We ran DFT-r2SCAN on the zirconium niobium germanide Zr₃Nb₂Ge₃ (No. 12) and found that its formation energy is -0.73 eV per atom. When the copper hafnium oxide Cu₂HfO₃ (No. 2) is calculated with DFT-r2SCAN, the formation energy is -2.06 eV per atom.